Simulation summary

Formula, Space group, System, Method, ²⁷Al quadrupolar coupling constant [MHz], Spin density integrated over the atom's Voronoi cell [electrons]
wurtzite AlN, P63mc, "Li on Al's site next to Zn on Al's site, charge -1, spin 1, about Cs symmetry, nucleus: Al with 4 N at 1.87 to 1.91 Å, 1.91 Å from the atom with the most spin", r2SCAN on HSE06 geometries, 4.98, -0.001
α-Al2O3, R-3c, "Mo on Al's site, charge 0, spin 3/2, about C3 symmetry, nucleus: Al with 6 O at 1.85 to 2.00 Å, 3.53 Å from the atom with the most spin, mean of 3 alike", DD-PBE0 on HSE06 geometries, -4.30, 0.004